Computed values

## wurtzite AlN with Ga on 8.33% of the cation sites and Lu on 8.33% of the cation sites, stress-free, one quasi-random Al40Ga4Lu4N48 cell, single domain
LDA results
remark: the same calculation in r2SCAN+rVV10 missed its lab check
d33: 7.3 pm/V
d31: -3.0 pm/V
d15: -3.6 pm/V
effective piezoelectric coefficient d33,f of a clamped film along c: 5.08 pm/V